Within SevenNet-0 (machine-learned potential), lithium mercury indium selenide (Li3Hg2In3Se8) (P-4, No. 81) is found to have an incompressibility of 31 GPa.
Within HSE06, magnesium yttrium chromium boride (MgY2CrB) (P4/mmm, No. 123) is found to have an incompressibility of 64 GPa.
K2AgAuSe2 (Amm2) was studied in r²SCAN, where its incompressibility equals 34 GPa.
Within SevenNet-l3i5 (machine-learned potential), Ba3Be3As2PH3 (R3) is found to have an incompressibility of 61 GPa.
Within PBEsol, SnGe3STe3 (Pm, No. 6) is found to have an incompressibility of 42 GPa.
BaNi3 intermetallic (P6_3/mmc, No. 194) was studied in PBEsol, where its incompressibility equals 81 GPa.
CdZn3Be4S2Te6 (Fmm2, No. 42) was studied in MACE-MPA-0 (machine-learned potential), where its incompressibility equals 54 GPa.
ZnInLaTe2Se (Pm, No. 6) was studied in r²SCAN, where its incompressibility equals 19 GPa.
Within PBEsol, V4W3 intermetallic (I4/mmm, No. 139) is found to have an incompressibility of 246 GPa.
Ca3Zn (Pnma) was studied in PBEsol, where its incompressibility equals 24 GPa.
Within PBEsol, TaNb4Ti2C7 (R-3m) is found to have an incompressibility of 306 GPa.
Within r²SCAN, cobalt gallium germanide (Co3Ga2Ge2) (Immm, No. 71) is found to have an incompressibility of 161 GPa.
silver telluride (Ag3Te2) (P-42_1m, No. 113) was studied in PET-OMAD-S (machine-learned potential), where its incompressibility equals 53 GPa.
Within MACE-MPA-0 (machine-learned potential), Cu2MgSiTe4 (Pmn2_1, No. 31) is found to have an incompressibility of 46 GPa.
Zr5NbPt2 intermetallic (P-4m2, No. 115) was studied in PET-OMAD-S (machine-learned potential), where its incompressibility equals 140 GPa.
Within PBEsol, Nb2VW9 intermetallic (Immm, No. 71) is found to have an incompressibility of 289 GPa.